{"compound": "La4Sb3S", "space_group": "P2/c", "method": "r²SCAN+rVV10", "average net Bader charge per La atom [e]": 1.60, "average net Bader charge per Sb atom [e]": -1.64, "average net Bader charge per S atom [e]": -1.47}
{"compound": "KSn3As3", "space_group": "Pnma", "method": "r²SCAN+rVV10", "shear modulus [GPa]": 16.8, "elastic modulus [GPa]": 40.6, "Poisson ratio": 0.21, "volumetric mass density [g/cc]": 5.08, "incompressibility K [GPa]": 20.9, "Ranganathan–Ostoja-Starzewski anisotropy index": 1.3}